First-principles data

DFT-HSE06 predicts that oxygen interstitial near the heterointerface of an amorphous La₂O₃ film on amorphous SiO₂ (z = 5.3 Å into a-La₂O₃ (z = 0 at interface 1), bonding neighbors: q = +2, 3 La + 1 O, and q = -2, 4 La) (remark: one site in one model) has a net spin moment (charge state +1) of 1 μB, a length of the O atom's shortest bond, to O (charge state +1) of 1.459 Å, an intrinsic atomic orbital (IAO) charge of the O atom (charge state +1) of -0.40 e and a largest Hirshfeld spin of one atom, on O (charge state +1) of 0.47 μB.

HISS + one-dimensional multiphonon theory with HSE06 coupling gives Ba on Hf's site next to interstitial H in monoclinic HfO2 in P21/c (net spin 0 μB at charge +1 and 1 μB at charge 0) (remark: a lower electronic state was found; one charge is never the lowest (negative U); the carrier changes its orbital on the way; the host also self-traps holes; such values missed their lab check badly, and real capture can be far faster) a direct multiphonon capture cross-section at 300 K (hole capture at charge 0) of 3.5e-17 cm².

PBEsol on HSE06 geometries gives vanadium (V, which isn't a vacancy) on C's site in C in Fd-3m (charge 0, spin 1/2, about D2d symmetry, nucleus: C with 4 C at 1.51 to 1.56 Å, 2.56 Å from the atom with the most spin, mean of 4 alike) (remark: not a gapped ground state in this method) an isotropic ¹³C hyperfine coupling a of 6.93 MHz, an axial ¹³C hyperfine coupling b (A∥ = a + 2b) of 1.08 MHz and a net spin on the atom (in its Voronoi cell) of 0.004 electrons.

rev-vdW-DF2//r²SCAN+rVV10 predicts that O2 adsorbed on GaN(10-10), with one F on each top Ga and one H on each top N (coverage 1.01 per nm², reacted: split into NOH (with NH from the surface, unbound) and O (on Ga), 1 O-O bond opened) (remark: not checked against measurements; other products may be lower) has a reactive adsorption energy from the gas (negative if exothermic) of -1.16 eV.